Simulation summary

When Cu2CdGeTe2S2 [C2, monoclinic] is calculated with r²SCAN, the electron-phonon coupling strength calculated with r2SCAN at a hole concentration of 0.05 per atom is 0.22, the logarithmic average phonon frequency ω_log at 0.05 holes per atom in r2SCAN is 11.4 meV, the Tc (anisotropic, r2SCAN, 0.05 holes/atom) is 0.0 K and the superconducting Tc at 0.05 holes/atom (r2SCAN) is 0.0 K.
We ran r²SCAN on CdZnGe2As4 [I-4, tetragonal] and found that its electron-phonon coupling strength calculated with r2SCAN at a hole concentration of 0.05 per atom is 0.28, its logarithmic average phonon frequency ω_log at 0.05 holes per atom in r2SCAN is 13.3 meV, its Tc (anisotropic, r2SCAN, 0.05 holes/atom) is 0.0 K and its superconducting Tc at 0.05 holes/atom (r2SCAN) is 0.0 K.